Simulation summary

Q: What does hybrid DFT (HSE06) give for Be4OS3 (space group P-43m)?
A: The energy of mixing from BeS and BeO in the F-43m structure is 195.8 meV/atom.